First-principles data

an O vacancy with added NH near the interface of monoclinic HfO2(001) on amorphous SiO2, 6.2 Å into the amorphous SiO2 from interface 1 by HISS (remark: one site in one model; the same calculation in HSE06 missed its lab check) → Fermi level above the monoclinic HfO<sub>2</sub> VBM at which charge states +1 and 0 have equal formation energy 1.26 eV